Calculations on a free-standing (001) slab of polar orthorhombic (Pca21) ZrO₂ with 6 cation layers (polar axis c, 1×2 cell, with 2 × (OH⁻ added on the positive face and H⁺ added on the negative face), doped with 1 Ta for Zr and 1 N for O per 53 Å² cell, dopants in the outermost cation layer at the polarization's negative face) with one-shot HSE06 on r2SCAN+rVV10 orbitals and geometries (remark: not checked against measurements) yield a Ta solution energy with monoclinic TaON as source and monoclinic ZrO₂ as sink of -0.489 eV per Ta.
With r2SCAN+rVV10, we obtain for a free-standing (001) slab of polar orthorhombic (Pca21) Hf₀.₅Zr₀.₅O₂ with 6 cation layers (polar axis c, Hf and Zr in alternate planes, 1×2 cell, with 2 × (OH⁻ added on the positive face and H⁺ added on the negative face), doped with 1 Ta for Hf and 1 N for O per 53 Å² cell, dopants in the outermost cation layer at the polarization's positive face) (remark: not checked against measurements; includes a lasting rearrangement of the host) a Ta solution energy with monoclinic TaON as source and monoclinic HfO₂ as sink of -0.923 eV per Ta.